Simulation summary

Crystal & Symmetry & Method & Remark & Total magnetic moment per atom [Bohr magnetons per atom] \\
\hline
orthorhombic Zr$_3$O$_5$(O$_2$) & Immm & r2SCAN+rVV10 & - & 0.00 \\
orthorhombic ScIrSi (scandium iridium silicide) & Pnma & r2SCAN meta-GGA & - & 0.00 \\
triclinic Cu$_3$HfO$_5$ (copper hafnium oxide) & P$\bar{1}$ & r2SCAN meta-GGA & - & 0.00 \\
monoclinic ScZrMn$_2$Si$_2$ (scandium zirconium manganese silicide) & P2$_1$/c & r2SCAN meta-GGA & - & 0.00 \\
Cs2KNbSe4 & P212121 & HSEsol & - & 0.00 \\
Cr3Pt & Pm-3n & r2SCAN meta-GGA & - & 0.00 \\
trigonal AlMo$_2$(BO$_3$)$_3$ & P321 & r2SCAN+U & - & 0.00 \\
monoclinic CuZnGaS$_3$ (copper zinc gallium sulfide) & P2$_1$ & r2SCAN meta-GGA & - & 0.00 \\
NiAs-type MnSe & - & r2SCAN meta-GGA & - & 0.00 \\
tetragonal Ni$_{12}$Al$_{11}$Si (nickel aluminum silicide) & P4/mmm & r2SCAN meta-GGA & - & 0.00 \\
orthorhombic ZrTi$_2$O$_5$ (zirconium titanium oxide) & Cmcm & r2SCAN+U & - & 0.00 \\
HfSi2N4 & P21 & r2SCAN meta-GGA & - & 0.00 \\
rhombohedral Ni$_{10}$Ge$_3$O$_{16}$ & R$\bar{3}$m & r2SCAN+U & the magnetic order is undecided & 0.28 \\
trigonal Ga$_3$AlN$_4$ (gallium aluminum nitride) & P3m1 & HSE06 hybrid DFT & - & 0.00 \\
monoclinic CuSiO$_3$ & P2$_1$/c & r2SCAN+U & - & 0.00 \\
hexagonal ScPd$_2$B (scandium palladium boride) & P6$_2$22 & r2SCAN meta-GGA & - & 0.00 \\